First-principles data

aminated m-HfO₂(001) with 3.8 bridging NH₂/nm² and 3.8 bridging OH/nm², surface Hf atom (bonded to 6 O, and to O of the adsorbate; 1.6 Å below the adsorbate-free surface's top heavy atom) beside reacted HCOOH (split into CHO2 (on Hf) and H (on N)), adsorbate coverage of 0.95 per nm² | r²SCAN on r²SCAN+rVV10 geometries (remark: the surface is metastable, as it has a lower form; other products may be lower) | Bader charge of Hf (ground state) 2.63 e | Bader charge of Hf (with the core hole, counting its charge) 2.78 e